Simulation summary

orthorhombic Sc$_6$Co$_5$ (Immm, orthorhombic)
functional: DFT (r2SCAN)
bulk modulus: 88 GPa